Relaxed structures from a DFT study of F on O's site in amorphous Ga-Zn oxide (Ga:Zn = 1:1)

They can include metastable forms and reference structures, such as a clean host or a free molecule. Learned potentials proposed many of the starting structures, and made any amorphous part.

A periodic cell (FGa36O89Zn36, charge +1), relaxed in r2SCAN:
162
Lattice="12.5286 0 0 0 12.5286 0 0 0 12.5286" pbc="T T T"
Zn 9.106 4.449 0.06
O 8.77 10.089 0.089
O 2.345 2.573 0.276
O 1.494 8.672 0.297
O 4.327 0.503 0.511
O 7.371 1.055 0.477
Ga 2.847 7.354 0.463
Ga 11.81 3.015 0.563
O 3.372 5.418 0.585
O 9.979 2.865 0.741
O 4.327 8.476 0.81
O 0.029 4.766 0.998
O 5.612 3.825 1.067
O 11.405 7.581 1.128
O 12.124 10.497 1.096
Ga 6.897 6.449 1.417
Zn 9.069 1.4 1.648
Ga 0.268 8.791 1.639
Ga 7.837 9.764 1.644
O 8.424 5.364 1.715
O 7.922 7.918 1.69
Zn 6.276 2.22 1.772
O 12.401 1.912 1.905
Zn 12.031 12.319 1.92
Zn 9.705 7.164 2.027
Ga 4.291 4.668 2.117
O 10.047 12.374 2.068
O 1.926 6.95 2.188
Ga 4.352 9.649 2.2
O 6.102 10.272 2.16
Zn 1.776 2.271 2.294
Ga 1.211 5.279 2.408
Zn 4.147 0.15 2.487
O 3.209 11.001 2.488
O 5.48 6.231 2.592
O 2.564 4.088 2.741
O 5.983 0.692 2.957
O 7.947 2.543 2.979
O 8.615 10.174 3.248
Ga 8.598 4.276 3.277
O 3.072 1.423 3.404
O 0.692 9.07 3.425
Zn 11.248 2.627 3.478
O 0.519 12.196 3.545
O 5.11 3.744 3.644
O 10.366 4.279 3.591
O 10.306 7.498 3.824
O 4.043 8.644 3.799
Zn 1.783 10.82 3.802
Zn 6.517 11.26 3.756
Ga 9.636 11.75 3.783
Ga 5.476 7.511 3.897
Zn 2.121 7.76 3.959
O 0.466 5.361 4.108
Ga 7.033 1.473 4.353
O 10.579 0.958 4.517
Ga 3.926 2.549 4.53
Zn 8.777 8.601 4.479
Zn 11.567 8.948 4.457
O 0.369 2.468 4.574
O 7.708 5.239 4.604
Zn 11.126 5.852 4.596
O 7.969 12.354 4.624
O 6.842 8.312 4.68
Ga 12.433 0.703 4.881
Ga 5.996 4.72 4.906
O 10.636 10.588 4.855
Ga 1.183 4.002 5.167
F 4.865 6.256 5.184
O 5.324 1.655 5.431
O 5.51 11.138 5.43
O 2.934 3.658 5.556
Zn 4.167 9.742 5.592
O 2.373 10.462 5.63
O 7.81 2.383 5.836
O 2.252 7.56 5.841
Zn 9.539 1.587 6.12
O 11.929 7.978 6.158
Zn 4.569 0.03 6.304
O 10.498 5.461 6.423
Zn 8.608 5.858 6.38
O 8.963 7.906 6.407
O 5.659 4.065 6.533
Zn 7.419 11.691 6.47
Zn 6.834 8.166 6.607
Zn 10.772 11.249 6.617
O 12.505 12.448 6.564
O 2.794 0.47 6.8
O 0.826 4.375 6.944
Ga 6.338 2.367 7
Ga 0.984 8.347 6.998
Ga 1.61 11.469 6.989
O 10.879 2.539 7.124
O 4.699 8.493 7.086
O 9.262 12.389 7.143
Ga 11.537 4.233 7.298
Ga 3.391 7.186 7.268
Ga 10.528 8.03 7.341
O 6.966 6.36 7.397
Zn 2.832 4.071 7.455
O 7.135 9.947 7.491
O 6.329 0.534 7.591
O 0.57 10.012 7.665
Zn 11.941 1.244 7.976
O 3.898 5.606 7.998
O 10.34 9.864 8.014
Ga 5.711 5.104 8.103
O 3.764 2.582 8.349
O 1.928 7.561 8.412
Ga 2.479 1.248 8.494
Zn 5.429 9.417 8.621
Ga 8.596 9.9 8.613
O 6.36 3.236 8.757
O 1.804 11.956 8.879
Zn 9.44 0.317 9.03
O 0.885 2.043 9.003
O 11.023 7.334 8.98
O 4.849 11.234 8.975
O 8.927 5.326 9.069
Zn 12.02 10.715 9.104
O 11.686 4.475 9.154
Ga 6.407 12.226 9.245
Zn 7.706 6.832 9.275
O 11.375 12.524 9.417
Zn 8.221 3.617 9.455
O 8.047 11.417 9.644
O 9.024 1.937 9.849
Ga 4.913 2.354 9.793
Ga 10.536 5.746 9.813
O 6.052 5.788 9.831
O 8.352 8.544 9.826
Ga 3.286 11.566 9.881
Ga 0.457 3.539 10.027
Zn 1.931 6.458 9.994
O 3.416 0.935 10.331
Zn 12.021 8.263 10.348
O 5.644 8.686 10.398
O 6.101 1.017 10.54
O 1.933 4.508 10.451
Zn 12.521 0.728 10.778
Ga 5.139 6.995 10.877
O 11.924 10.02 10.932
O 0.268 6.7 11.038
O 4.582 3.636 11.069
O 3.35 7.119 11.146
Zn 7.523 9.764 11.135
O 2.971 10.513 11.262
Zn 8.085 1.788 11.42
O 12.199 2.581 11.377
O 7.679 3.765 11.47
O 10.353 5.62 11.668
Zn 4.578 9.675 11.786
O 6.096 10.906 11.811
Ga 2.954 4.067 11.923
Ga 6.043 4.431 11.868
Ga 2.759 0.917 12.128
Zn 1.166 10.489 12.053
O 1.162 12.51 12.094
Ga 5.936 0.094 12.272
O 6.175 6.25 12.291
Ga 11.894 6.203 12.523
Zn 10.619 10.212 12.49

A periodic cell (FGa36O89Zn36, charge +1), relaxed in HSE06:
162
Lattice="12.5286 0 0 0 12.5286 0 0 0 12.5286" pbc="T T T"
Zn 9.111 4.447 0.057
O 8.771 10.09 0.099
O 2.357 2.57 0.258
O 1.499 8.674 0.313
O 4.322 0.496 0.501
O 7.358 1.051 0.471
Ga 2.852 7.359 0.472
Ga 11.808 3.022 0.57
O 3.376 5.418 0.581
O 9.982 2.862 0.739
O 4.322 8.487 0.812
O 0.029 4.771 1.005
O 5.601 3.814 1.065
O 11.411 7.581 1.126
O 12.119 10.499 1.092
Ga 6.905 6.45 1.409
Zn 9.059 1.396 1.636
Ga 0.262 8.8 1.635
O 8.419 5.359 1.712
O 7.931 7.915 1.676
Ga 7.842 9.759 1.65
Zn 6.281 2.216 1.775
O 12.406 1.926 1.907
Zn 12.018 12.314 1.939
Zn 9.712 7.17 2.029
Ga 4.295 4.676 2.11
O 10.041 12.382 2.086
O 1.942 6.94 2.194
Ga 4.361 9.647 2.204
O 6.109 10.261 2.165
Zn 1.791 2.283 2.263
Ga 1.218 5.279 2.411
Zn 4.141 0.154 2.477
O 3.225 10.996 2.504
O 5.488 6.236 2.579
O 2.572 4.093 2.725
O 5.978 0.691 2.965
O 7.941 2.54 2.981
O 8.614 10.172 3.25
Ga 8.595 4.27 3.268
O 3.075 1.433 3.389
O 0.689 9.068 3.419
Zn 11.257 2.623 3.49
O 5.11 3.755 3.641
O 10.358 4.268 3.578
O 0.511 12.191 3.556
O 10.31 7.493 3.827
O 4.057 8.639 3.798
Zn 1.786 10.825 3.803
Zn 6.51 11.267 3.755
Ga 9.628 11.746 3.789
Ga 5.481 7.503 3.892
Zn 2.128 7.772 3.958
O 0.466 5.336 4.103
Ga 7.033 1.469 4.354
O 10.577 0.953 4.528
Ga 3.928 2.556 4.511
Zn 8.781 8.598 4.482
Zn 11.573 8.942 4.465
O 0.357 2.456 4.601
O 7.708 5.22 4.601
Zn 11.123 5.832 4.587
O 7.966 12.352 4.623
O 6.85 8.284 4.676
Ga 12.424 0.694 4.888
Ga 6 4.711 4.906
O 10.626 10.581 4.855
Ga 1.179 3.987 5.17
F 4.871 6.247 5.169
O 5.321 1.667 5.424
O 5.503 11.144 5.43
O 2.93 3.651 5.539
Zn 4.165 9.742 5.594
O 2.378 10.479 5.634
O 7.804 2.37 5.837
O 2.252 7.579 5.846
Zn 9.54 1.586 6.131
O 11.931 7.994 6.178
Zn 4.566 0.045 6.298
O 10.503 5.439 6.413
Zn 8.616 5.863 6.371
O 8.973 7.905 6.415
O 5.67 4.068 6.533
Zn 7.407 11.697 6.474
Zn 6.836 8.164 6.602
Zn 10.756 11.251 6.613
O 12.501 12.44 6.568
O 2.793 0.468 6.819
O 0.825 4.356 6.941
Ga 6.335 2.369 6.996
Ga 0.988 8.35 7.009
Ga 1.609 11.471 6.994
O 10.875 2.537 7.144
O 4.697 8.493 7.09
O 9.252 12.387 7.148
Ga 11.54 4.227 7.3
Ga 3.389 7.193 7.267
Zn 2.85 4.07 7.434
O 6.976 6.361 7.399
Ga 10.529 8.045 7.351
O 7.135 9.943 7.489
O 6.315 0.54 7.593
O 0.586 10.01 7.682
Zn 11.954 1.243 7.976
O 3.907 5.611 7.971
O 10.334 9.87 8.02
Ga 5.714 5.116 8.096
O 3.752 2.584 8.359
O 1.93 7.553 8.411
Ga 2.478 1.248 8.504
Zn 5.431 9.42 8.623
Ga 8.589 9.903 8.612
O 6.353 3.238 8.749
O 1.803 11.958 8.88
Zn 9.439 0.312 9.038
O 0.887 2.041 9.023
O 11.007 7.333 8.984
O 4.847 11.233 8.983
O 8.93 5.322 9.085
Zn 12.026 10.73 9.109
O 11.698 4.486 9.152
Ga 6.396 12.231 9.243
Zn 7.71 6.827 9.279
O 11.372 0.002 9.422
Zn 8.211 3.616 9.456
O 8.032 11.418 9.636
O 9.002 1.93 9.845
Ga 4.914 2.366 9.786
Ga 10.538 5.74 9.814
O 6.044 5.797 9.823
O 8.342 8.553 9.822
Ga 3.282 11.565 9.876
Ga 0.46 3.547 10.031
Zn 1.936 6.466 10.01
O 3.418 0.928 10.322
Zn 12.015 8.254 10.343
O 5.639 8.678 10.397
O 6.089 1.019 10.535
O 1.933 4.511 10.459
Zn 12.525 0.753 10.775
Ga 5.142 6.993 10.88
O 11.925 10.011 10.926
O 0.272 6.707 11.05
O 4.586 3.637 11.068
Zn 7.529 9.777 11.139
O 3.358 7.12 11.158
O 2.97 10.509 11.248
Zn 8.056 1.797 11.411
O 12.202 2.6 11.385
O 7.672 3.769 11.475
O 10.364 5.618 11.668
Zn 4.575 9.671 11.776
O 6.091 10.91 11.809
Ga 2.96 4.071 11.92
Ga 6.038 4.426 11.879
Zn 1.17 10.487 12.049
Ga 2.763 0.915 12.113
O 1.171 12.513 12.075
Ga 5.927 0.093 12.263
O 6.178 6.242 12.288
Ga 11.899 6.202 12.526
Zn 10.623 10.211 12.472

A periodic cell (FGa36O89Zn36, charge -1), relaxed in r2SCAN:
162
Lattice="12.5286 0 0 0 12.5286 0 0 0 12.5286" pbc="T T T"
Zn 10.624 10.06 0.027
Zn 9.2 4.567 0.096
Ga 12.076 6.211 0.087
O 8.771 10.215 0.099
O 2.309 2.442 0.334
Ga 2.668 7.532 0.333
O 1.519 8.976 0.291
O 4.366 0.445 0.496
O 7.409 1.194 0.455
Ga 11.751 2.922 0.545
O 9.883 2.756 0.572
O 4.221 8.492 0.81
O 3.154 5.12 0.943
O 11.304 7.729 0.92
O 12.454 4.609 0.985
O 5.815 4.081 1.074
O 12.029 10.454 1.243
Ga 7.033 6.533 1.41
O 1.247 6.837 1.406
O 8.083 7.984 1.567
Ga 0.271 8.731 1.615
Ga 7.857 9.813 1.644
Zn 9.014 1.381 1.749
Zn 6.313 2.417 1.764
O 8.538 5.412 1.771
O 12.25 1.767 1.9
Zn 9.798 7.192 2.002
Zn 11.915 12.234 2.016
O 9.937 12.332 2.143
Ga 4.533 4.989 2.184
Ga 1.37 5.182 2.213
O 6.127 10.22 2.232
Zn 1.68 1.97 2.299
Ga 4.407 9.488 2.345
Zn 4.292 0.028 2.497
O 5.602 6.514 2.502
O 3.298 10.911 2.574
O 5.973 0.906 2.855
O 8.012 2.57 3.011
O 1.941 3.709 3.056
F 3.138 6.101 3.31
O 8.632 10.084 3.3
O 3.138 1.313 3.365
Ga 8.633 4.295 3.362
O 0.771 8.875 3.424
Zn 11.229 2.56 3.518
O 5.082 3.925 3.632
O 10.427 4.256 3.599
O 0.547 12.157 3.581
O 10.372 7.486 3.819
Zn 1.812 10.726 3.799
O 4.13 8.585 3.949
Ga 9.57 11.702 3.853
O 0.578 5.659 4.038
Zn 6.656 10.541 4.112
Zn 1.762 7.306 4.193
Ga 7.015 1.384 4.313
Ga 5.407 7.283 4.254
Ga 3.974 2.574 4.372
Zn 8.804 8.46 4.492
Zn 11.622 8.95 4.458
O 10.536 0.875 4.571
Zn 11.212 5.831 4.577
O 7.867 12.223 4.636
O 7.766 5.188 4.705
O 6.83 8.482 4.697
O 0.196 2.444 4.777
Ga 12.409 0.643 4.919
Ga 1.287 3.972 4.875
O 10.669 10.564 4.873
Ga 5.871 5.085 4.971
O 5.313 1.667 5.382
O 2.979 3.56 5.513
O 5.412 11.069 5.521
Zn 4.046 9.656 5.636
O 2.278 10.447 5.69
O 7.809 2.297 5.801
O 2.302 7.626 5.994
Zn 4.482 0.053 6.162
Zn 9.548 1.61 6.155
O 11.985 8.04 6.21
O 10.573 5.497 6.426
Zn 8.643 5.8 6.411
O 8.987 7.857 6.436
O 5.683 4.13 6.504
Zn 7.377 11.753 6.524
Zn 6.856 8.158 6.627
Zn 10.728 11.235 6.634
O 12.459 12.406 6.616
O 0.888 4.432 6.72
O 2.752 0.485 6.787
Ga 6.313 2.411 6.921
Ga 1.581 11.48 7.05
Ga 1.013 8.376 7.124
O 10.832 2.594 7.208
Ga 11.661 4.237 7.223
O 4.721 8.463 7.176
O 9.254 12.394 7.172
Zn 2.814 4.061 7.335
Ga 3.403 7.191 7.415
Ga 10.557 7.978 7.359
O 6.987 6.371 7.465
O 7.147 9.951 7.493
O 6.343 0.6 7.588
O 0.616 10.009 7.833
Zn 11.918 1.261 7.97
O 3.886 5.561 8.027
O 10.323 9.837 8.028
Ga 5.716 5.094 8.126
O 3.771 2.629 8.354
Ga 2.491 1.296 8.471
O 1.945 7.552 8.557
Ga 8.584 9.896 8.632
O 6.36 3.28 8.743
Zn 5.456 9.46 8.652
O 0.884 2.086 8.94
O 1.828 12.02 8.904
O 11.052 7.349 9.028
O 4.89 11.279 8.965
Zn 9.418 0.335 9.056
O 11.847 4.552 9.098
O 8.982 5.324 9.071
Zn 11.912 10.682 9.141
Ga 6.423 12.306 9.238
Zn 7.734 6.805 9.319
Zn 8.223 3.606 9.444
O 11.358 12.519 9.406
O 8.04 11.431 9.643
Ga 4.912 2.398 9.812
Ga 10.607 5.716 9.814
O 9.067 1.961 9.872
O 6.021 5.801 9.882
O 8.283 8.564 9.862
Ga 3.339 11.628 9.857
Zn 1.976 6.299 10.02
Ga 0.47 3.507 10.064
O 3.413 0.995 10.333
Zn 12.096 8.248 10.407
O 6.085 1.063 10.517
O 5.533 8.766 10.455
O 1.956 4.405 10.595
Zn 12.519 0.696 10.746
Ga 5.166 7.069 10.952
O 11.89 10.013 10.968
O 0.414 6.749 11.104
O 4.635 3.625 11.177
Zn 7.534 9.844 11.165
O 12.144 2.519 11.341
O 3.383 6.854 11.283
O 3.015 10.623 11.265
O 7.792 3.898 11.442
Zn 8.489 1.987 11.628
O 10.516 5.601 11.662
Ga 6.139 4.541 11.801
Zn 4.597 9.828 11.926
O 6.146 10.984 11.876
Zn 1.142 10.617 12.007
O 1.141 0.007 12.088
Ga 2.801 0.838 12.137
Ga 2.995 3.942 12.065
Ga 6.017 0.213 12.254
O 6.291 6.364 12.275

A periodic cell (FGa36O89Zn36, charge -1), relaxed in HSE06:
162
Lattice="12.5286 0 0 0 12.5286 0 0 0 12.5286" pbc="T T T"
Zn 10.625 10.085 0.017
Zn 9.206 4.575 0.093
Ga 12.09 6.213 0.093
O 8.77 10.222 0.109
O 2.317 2.433 0.317
Ga 2.665 7.557 0.339
O 1.518 8.992 0.321
O 7.401 1.19 0.443
O 4.364 0.434 0.481
Ga 11.749 2.928 0.549
O 9.883 2.755 0.569
O 4.215 8.508 0.813
O 11.313 7.715 0.935
O 12.457 4.611 0.987
O 3.156 5.091 0.955
O 5.81 4.069 1.077
O 12.011 10.453 1.251
Ga 7.034 6.533 1.4
O 1.259 6.831 1.395
O 8.083 7.982 1.546
Ga 0.258 8.741 1.621
Ga 7.86 9.807 1.648
Zn 8.999 1.372 1.74
Zn 6.323 2.409 1.766
O 8.531 5.411 1.767
O 12.249 1.771 1.895
Zn 9.795 7.199 2.007
Zn 11.909 12.232 2.033
Ga 4.539 4.987 2.184
Ga 1.378 5.185 2.209
O 6.134 10.216 2.225
O 9.935 12.339 2.16
Zn 1.688 1.99 2.28
Ga 4.413 9.496 2.345
Zn 4.287 0.04 2.488
O 5.61 6.508 2.495
O 3.31 10.913 2.587
O 5.974 0.905 2.862
O 8.013 2.565 3.013
O 1.929 3.715 3.059
F 3.136 6.111 3.309
O 8.63 10.084 3.298
O 3.142 1.327 3.351
Ga 8.63 4.29 3.352
O 0.76 8.869 3.425
Zn 11.24 2.558 3.523
O 5.076 3.928 3.632
O 10.42 4.248 3.579
O 0.538 12.147 3.594
O 10.366 7.484 3.824
Zn 1.817 10.728 3.804
O 4.157 8.595 3.946
Ga 9.565 11.7 3.859
O 0.575 5.651 4.037
Zn 6.655 10.54 4.107
Zn 1.744 7.294 4.202
Ga 5.419 7.286 4.243
Ga 7.015 1.379 4.315
Ga 3.977 2.574 4.368
Zn 8.811 8.473 4.505
Zn 11.62 8.943 4.471
O 10.54 0.87 4.579
Zn 11.204 5.817 4.565
O 7.869 12.222 4.636
O 7.768 5.173 4.698
O 6.839 8.479 4.698
O 0.2 2.435 4.778
Ga 12.407 0.64 4.923
Ga 1.286 3.964 4.874
O 10.647 10.552 4.88
Ga 5.876 5.081 4.966
O 5.314 1.673 5.38
O 2.976 3.55 5.504
O 5.423 11.079 5.523
Zn 4.058 9.664 5.632
O 2.294 10.464 5.694
O 7.807 2.283 5.803
O 2.295 7.638 5.995
Zn 4.498 0.063 6.184
Zn 9.551 1.605 6.163
O 11.983 8.046 6.232
O 10.573 5.47 6.412
Zn 8.649 5.805 6.396
O 8.996 7.858 6.448
O 5.694 4.132 6.5
Zn 7.371 11.758 6.527
Zn 6.855 8.156 6.624
Zn 10.722 11.241 6.633
O 12.464 12.402 6.615
O 0.887 4.414 6.716
O 2.764 0.48 6.816
Ga 6.316 2.415 6.914
Ga 1.015 8.376 7.135
Ga 1.586 11.482 7.052
O 10.844 2.587 7.211
Ga 11.663 4.23 7.221
O 4.72 8.463 7.174
O 9.25 12.393 7.178
Zn 2.827 4.061 7.322
Ga 3.404 7.196 7.402
Ga 10.556 8 7.373
O 6.996 6.371 7.464
O 7.148 9.947 7.495
O 6.327 0.605 7.59
O 0.624 10.008 7.835
Zn 11.933 1.257 7.971
O 3.897 5.569 7.995
O 10.319 9.846 8.038
Ga 5.719 5.104 8.115
O 3.753 2.636 8.375
Ga 2.491 1.291 8.49
O 1.954 7.544 8.55
Ga 8.578 9.9 8.63
O 6.352 3.284 8.732
Zn 5.453 9.459 8.653
O 1.82 12.014 8.905
O 0.885 2.075 8.971
O 11.034 7.345 9.032
O 4.886 11.276 8.964
Zn 9.42 0.329 9.066
O 11.85 4.554 9.096
O 8.981 5.319 9.092
Zn 11.925 10.697 9.143
Ga 6.41 12.307 9.236
Zn 7.733 6.801 9.323
O 11.358 12.525 9.411
Zn 8.208 3.604 9.451
O 8.027 11.434 9.632
Ga 4.915 2.41 9.803
Ga 10.606 5.708 9.814
Ga 3.332 11.616 9.848
O 9.041 1.953 9.87
O 6.012 5.806 9.873
O 8.275 8.573 9.857
Zn 1.976 6.318 10.04
Ga 0.471 3.516 10.069
O 3.413 0.975 10.324
Zn 12.067 8.241 10.409
O 5.525 8.748 10.449
O 6.069 1.065 10.506
O 1.951 4.413 10.604
Zn 0.004 0.721 10.739
Ga 5.161 7.06 10.952
O 11.889 10.01 10.964
O 0.415 6.767 11.116
O 4.635 3.624 11.176
Zn 7.548 9.862 11.165
O 3.01 10.588 11.233
O 12.144 2.535 11.347
O 3.383 6.858 11.305
O 7.787 3.905 11.45
Zn 8.501 2.005 11.637
O 10.531 5.601 11.661
Ga 6.134 4.53 11.815
Zn 4.601 9.823 11.908
O 6.141 10.992 11.851
Zn 1.148 10.609 11.988
O 1.155 -0.001 12.065
Ga 2.805 0.834 12.123
Ga 2.995 3.94 12.063
Ga 6.012 0.215 12.238
O 6.283 6.351 12.273

A periodic cell (Ga36O90Zn36), relaxed in r2SCAN:
162
Lattice="12.5286 0 0 0 12.5286 0 0 0 12.5286" pbc="T T T"
Zn 9.107 4.53 0.114
O 8.802 10.115 0.06
O 2.362 2.565 0.267
O 1.508 8.684 0.265
Ga 2.854 7.353 0.42
O 4.387 0.527 0.476
O 7.417 1.076 0.483
Ga 11.785 3.011 0.532
O 9.931 2.81 0.613
O 3.38 5.416 0.582
O 4.338 8.482 0.769
O 0.006 4.758 0.986
O 12.127 10.508 1.047
O 5.623 3.836 1.074
O 11.416 7.588 1.08
Ga 6.868 6.49 1.459
O 7.959 7.93 1.617
Ga 0.271 8.801 1.598
Ga 7.878 9.776 1.621
Zn 9.076 1.42 1.74
Zn 6.281 2.225 1.761
O 8.396 5.379 1.765
O 12.374 1.941 1.897
Zn 12.027 12.315 1.896
Zn 9.723 7.174 2.002
Ga 4.309 4.691 2.136
O 1.882 6.95 2.131
O 6.145 10.307 2.111
O 10.054 12.382 2.073
Ga 4.402 9.655 2.161
Zn 1.773 2.275 2.277
Zn 4.173 0.159 2.444
Ga 1.203 5.27 2.395
O 3.236 11.013 2.403
O 5.437 6.276 2.598
O 2.562 4.093 2.736
O 5.998 0.699 2.95
O 7.948 2.55 2.994
O 8.67 10.143 3.228
O 3.095 1.43 3.367
Ga 8.525 4.3 3.352
O 0.688 9.103 3.376
Zn 11.251 2.645 3.506
O 0.549 12.218 3.495
O 10.313 4.268 3.599
O 5.118 3.777 3.664
Zn 1.821 10.84 3.735
Zn 6.521 11.258 3.736
O 10.321 7.486 3.804
O 4.037 8.713 3.753
Ga 9.653 11.727 3.778
Zn 2.147 7.81 3.863
Ga 5.362 7.459 4.04
O 0.439 5.307 4.086
Ga 7.04 1.47 4.36
Zn 8.751 8.546 4.45
O 10.595 0.95 4.513
Ga 3.961 2.545 4.502
Zn 11.589 8.934 4.451
O 0.378 2.447 4.57
Zn 11.117 5.836 4.591
O 6.824 8.325 4.63
O 7.986 12.335 4.604
O 7.625 5.23 4.667
O 10.7 10.603 4.837
Ga 12.446 0.676 4.861
Ga 5.821 4.869 4.992
Ga 1.203 3.981 5.157
O 4.718 6.32 5.318
O 5.345 1.648 5.42
O 5.534 11.153 5.413
O 2.941 3.601 5.563
Zn 4.172 9.769 5.566
O 2.399 10.521 5.565
O 2.252 7.589 5.721
O 7.845 2.345 5.842
Zn 9.566 1.564 6.124
O 11.964 7.96 6.143
Zn 4.591 0.033 6.306
O 10.495 5.453 6.425
Zn 8.583 5.842 6.374
O 8.978 7.883 6.388
Zn 7.43 11.67 6.456
O 12.525 12.426 6.549
O 5.69 4.03 6.576
Zn 6.809 8.153 6.563
Zn 10.778 11.231 6.611
O 2.817 0.456 6.813
O 0.841 4.363 6.93
Ga 3.568 7.021 6.921
Ga 6.375 2.354 7.001
Ga 1.054 8.28 6.978
O 4.715 8.517 7.027
Ga 1.633 11.449 6.97
O 10.905 2.528 7.117
O 9.282 12.374 7.15
Ga 11.555 4.227 7.287
Ga 10.555 7.991 7.312
O 6.972 6.374 7.439
Zn 2.885 4.054 7.452
O 7.157 9.93 7.471
O 6.352 0.517 7.581
O 0.644 9.959 7.653
Zn 11.96 1.224 7.963
O 3.933 5.581 8.023
O 10.37 9.833 7.989
Ga 5.738 5.078 8.135
O 2.053 7.431 8.258
O 3.795 2.561 8.358
Ga 2.501 1.239 8.498
Zn 5.402 9.376 8.592
Ga 8.618 9.867 8.585
O 6.405 3.207 8.778
O 4.861 11.211 8.945
O 1.804 11.94 8.873
Zn 9.451 0.301 9.047
O 0.9 2.027 9
O 11.046 7.305 8.964
O 11.707 4.461 9.145
O 8.933 5.291 9.077
Zn 12.069 10.69 9.063
Ga 6.425 12.198 9.234
Zn 7.728 6.818 9.283
O 11.403 12.493 9.402
Zn 8.233 3.575 9.497
O 8.073 11.39 9.619
Ga 4.955 2.337 9.795
Ga 10.542 5.723 9.798
O 8.389 8.53 9.824
O 9.106 1.924 9.899
O 6.084 5.751 9.873
Zn 2.033 6.424 9.867
Ga 3.303 11.552 9.855
Ga 0.487 3.536 10.017
O 3.424 0.914 10.318
Zn 12.1 8.22 10.306
O 1.978 4.483 10.428
O 5.672 8.677 10.375
O 6.115 0.993 10.503
Zn 0.035 0.719 10.746
Ga 5.167 6.992 10.881
O 11.966 9.98 10.887
O 0.358 6.671 11.01
O 4.616 3.609 11.082
O 3.372 7.096 11.118
Zn 7.553 9.77 11.111
O 2.998 10.499 11.236
O 12.224 2.571 11.361
O 7.722 3.791 11.501
Zn 8.39 1.878 11.595
O 10.387 5.618 11.66
Zn 4.619 9.69 11.762
O 6.129 10.927 11.771
Ga 2.985 4.061 11.918
Ga 6.07 4.44 11.871
Zn 1.195 10.494 12.028
Ga 2.797 0.912 12.118
O 1.193 12.51 12.084
Ga 6.005 0.13 12.223
O 6.187 6.26 12.313
Zn 10.649 10.184 12.41
Ga 11.944 6.21 12.484
